a-SiO₂ with an OH site density of 4.1 sites/nm², reaction [C4H11O2Si]* + Mo(CO)6 → [C4H11O2Si]Mo(CO)5* + CO at a full inhibitor layer of butyltrihydroxysilane (bound by Si(nBu)(OH)3 + H* → SiC4H11O2* + H2O; 2.8 per nm²), 1.45 nm² surface unit cell, gas-phase pressure of 10 Pa | transition-state theory on ωB97M-V//r²SCAN+rVV10 (remark: not checked against measurements; an unconfirmed saddle; one patch of a glass that a learned potential made; the slab has a lower form; with estimated vibrations) | Arrhenius activation energy of the surface reaction starting from the adsorbed state at 250 °C: 1.35 eV | log10 of the rate constant from the adsorbed state in s⁻¹ at 250 °C: -0.7 | decadic logarithm of the reverse reaction rate constant, k in s⁻¹, at 250 °C: 7.1 | log10 of the probability of reaction per gas-surface collision at 250 °C: -11.2